DFT results

Formula  Symmetry  Case  Method  Remark  (V_alloy − V_host) per Nb atom [Å³]
Ru  P63/mmc, #194  ordered alloy formed by replacing 1 out of every 16 Ru atoms with Nb, Ru15Nb (P-6m2), uncharged cell  r²SCAN  good to about 1 Å³  3.9